First-principles data

r2SCAN meta-GGA gives the Sc-Ag compound ScAg3 (#59) an electrons per atom (filled shells, Sc 3d) of 1.9, a band centre from the Fermi level (filled shells, Sc 3d) of -2.03 eV, an electrons per atom (filled shells, Ag 4d) of 9.8 and a band centre from the Fermi level (filled shells, Ag 4d) of -5.14 eV.